compound; space group; system; theory; hole mass (harmonic mean over directions) [m_e]
CaMg₂Se₃; P-3m1; -; TASK; 0.496
Sc₂VPO₈; P2/c; 2 + 2 superlattice; GGA-PBEsol; 3.145